Computed values

stephanite (Ag5SbS4), -1% biaxial strain in the (010) plane
functional: GGA-PBEsol
strain energy E_s: 0.577 meV per atom
mean in-plane stress (negative in compression): -0.166 GPa

Zn2SSe (P3m1), +2% biaxial strain in the (0001) plane, other dimensions held
functional: LDA
strain energy E_s: 8.627 meV per atom
mean in-plane stress (negative in compression): 3.207 GPa